First-principles data

We ran SevenNet-l3i5 (machine-learned potential) on Heusler MoCo2Si (space group Fm-3m) and found that its atomic volume is 12.3 Å³ per atom.